Calculated properties

formula & symmetry & case & method & theoretical band gap [eV] \\
\hline
Ru$_{3}$GaC & Pm$\bar{3}$m, no. 221 & - & BLYP & 0.00 \\
Be$_{2}$ZnCd$_{2}$SSe$_{4}$ & Cm, no. 8 & P1 ordering, 50% unlike pairs & HSE06 & 2.64 \\
In$_{2}$Al$_{2}$PAs$_{3}$ & Cmm2, no. 35 & (001)-plane biaxial strain: +1.5% & HSE03 & 1.49 \\
InMnGaCl6 & P312 & spins alternating (10-11) planes & r²SCANh & 2.95 \\
GaAl6NAs6 & Cm & -1.2% uniaxial strain along [100] & r²SCAN & 0.81 \\
RhPt3 & Pm-3m & -1.2% biaxial strain in the (001) plane & HISS & 0.00 \\
Ag2MgGeSe3Te & Cm & - & HSEsol & 0.84 \\
Mg$_{2}$CuGaSe$_{4}$ & I$\bar{4}$, no. 82 & P = 6 GPa & HSE06 & 2.64 \\